We ran vdW-DF-C09 on Pt3TeSe5 (Cm, No. 8) (remark: doubtful: it includes the strain energy of another functional's geometry) and found that its formation energy is -0.29 eV/atom. We ran MS0 on the Ag2ZnSiO4 (100) surface (I-4, No. 82) (4.9-Å-thick slab) and found that its calculated smallest valence-to-conduction band gap at the same k-point is 2.143 eV. We ran r²SCAN on Ag_i⁰ in gold silver silicide (Au5AgSi) (P4/mmm, No. 123) (vs. pure elements, 28 atoms/cell) (remark: doubtful) and found that its E_f is 0.90 eV. When V_Te⁰ in CdZn2STe2 (I-4m2, No. 119) (vs. pure elements, 30 atoms/cell) is calculated with r2SCAN+D3(BJ)-ATM (remark: doubtful: it includes the strain energy of another functional's geometry), the E_f is 2.40 eV. When LiNaPb2BrCl5 (P1, No. 1) is calculated with GGA-PBEsol, the formation energy is -1.42 eV/atom. We ran PET-MAD-S 1.6 (machine-learned potential) on Zr_Hf⁰ in HfZrCGe (P-6m2, No. 187) (vs. pure elements, 32 atoms/cell) and found that its E_f is -0.14 eV. We ran LDA on K2RuCl4Br2 (I4/mmm, No. 139) and found that its net spin moment is 0.22 μB/atom. We ran PET-OMAD-S+D3(BJ) (machine-learned potential) on CdSn2I6 (C2/m) (remark: without LO-TO splitting) and found that its highest phonon wavenumber at q = 0 (without LO–TO splitting) is 145 cm-1. When Sr3AlO (Pm-3m) is calculated with HSE, the V/N is 27.7 Å³/atom. When a (101) slab of titanium antimonide (Ti5Sb3) (I4/mcm, No. 140) (7.2-Å-thick slab) is calculated with GGA-PBEsol, the specific surface energy is 1.20 J m⁻². When Ge2SeTe (Pmc21) is calculated with MS1, the hole conductivity effective mass (directional harmonic mean) is 0.485 m_0. When Cu2SnS2Se (Cm, No. 8) is calculated with HSE, the calculated max. energy gap near E_F is 0.596 eV and the calculated energy gap between occupied and unoccupied states is 0.596 eV. We ran DD-r2SCANH on Cd_Tl in cesium thallium chloride (CsTlCl2) (R3m, No. 160) (14.3% Cd doping) (remark: doubtful) and found that its calculated max. energy gap near E_F is 2.965 eV. When Sb substituting for Ti (site 1 of 2) in hexagonal BaTiO3 (P63/mmc) (1 in 6) is calculated with HISS, the calculated max. energy gap near E_F is 2.645 eV, the calculated energy gap between occupied and unoccupied states is 1.597 eV, the net μ_spin per cell is 1 μ_B and the max. atomic spin moment m_s is 0.720 μ_B. When undoped BaTiO3 (perovskite, P4mm) is measured, the band gap is 3.3 eV (approximate). We ran LDA on Se_S in potassium sodium sulfide (KNaS) (Pnma, No. 62) (site fraction 1/8) (remark: doubtful: it includes the strain energy of another functional's geometry) and found that its energy of substitution is 0.23 eV. We ran r²SCAN on the (110) surface of Sr2P2O7 (C2/m) (11.4 Å film) and found that its electron affinity χ is 0.78 eV. When In2AlGa3As4Sb2 (P1, No. 1) is calculated with r2SCAN+rVV10, the V/N is 26.2 Å³/atom. We ran LDA on HfTiTeS2Se (P1) (remark: doubtful: it includes the strain energy of another functional's geometry) and found that its enthalpy of mixing ΔH_mix from the Cm end members HfTiS3Se and HfTiTe3Se is 23.06 meV atom⁻¹. We ran r2SCAN+D3(BJ)-ATM+SOC on the (110) surface of Ba2AuP (Fm-3m) (11.0 Å film) and found that its electron affinity χ is 2.19 eV. We ran HSE on V_S⁰ in Cu3NbS3Se (R3m, No. 160) (32 atoms/cell) and found that its calculated max. energy gap near E_F is 1.964 eV and its calculated energy gap between occupied and unoccupied states is 1.964 eV. When the BiSO3F (010) surface (P2_1/m, No. 11) (7.1-Å-thick slab) is calculated with HSE, the electron affinity χ is 2.72 eV. When a (010) film of titanium vanadium carbide (Ti3V2C5) (thickness of about 8 Å, with substitution of the outermost Ti by Cr) is calculated with BLYP, the net spin moment is 0.11 μB/atom. We ran r²SCAN on W_Ge in Zr3GeO8 (I-42m, No. 121) (site fraction 1/4) and found that its net μ_spin per cell is 2 μ_B. When a (010) film of Ge9C (thickness: approx. 8 Å) is calculated with LDA (remark: doubtful: the gap is so narrow that the bands may be crossed or inverted), the calculated smallest valence-to-conduction band gap at the same k-point is 0.173 eV. We ran GGA-PBEsol on a (110) slab of SrPtIn4 intermetallic (Cmcm, No. 63) (4.4-Å-thick slab) and found that its specific surface energy is 0.87 J m⁻². We ran GGA-PBEsol on a sheet of MgBrAt (C2/m, No. 12) (thickness of 2 layers) and found that its ionization energy is 5.76 eV. We ran GGA-PBEsol on a (100) slab of Y2ScIn2 intermetallic (P4/mbm, No. 127) (3.9-Å-thick slab) and found that its density of states within about 0.2 eV of the Fermi energy is 2.017 states/eV per atom. We ran OFR2 on sodium calcium magnesium bromide (Na2CaMgBr6) (R3, No. 146) and found that its hole conductivity effective mass (directional harmonic mean) is 1.079 m_0. We ran r²SCAN on a (10-10) slab of yttrium platinum zinc silicide (Y3PtZn3Si2) (P-62m, No. 189) (11.7-Å-thick slab) and found that its density of states within about 0.2 eV of the Fermi energy is 0.418 states/eV per atom. When Lu_Pt in platinum nitride (PtN2) (Pa-3, No. 205) (site fraction 1/8) is calculated with r²SCAN, the unit-cell parameter a is 4.902 Å, the ⟨d⟩ from the doped site to its 6 NNs is 2.244 Å and the relative change in mean atomic volume is 4.665 %. We ran LAK on a (100) slab of cesium barium iodide (Cs2BaI4) (C2/m, No. 12) (13.4-Å-thick slab) and found that its ionization energy is 5.82 eV. We ran r2SCAN+D3(BJ) on V_S⁰ in ordered Cs1.5Rb0.5S (P-4m2, No. 115) (vs. pure elements, 24 atoms/cell) and found that its E_f is 4.42 eV.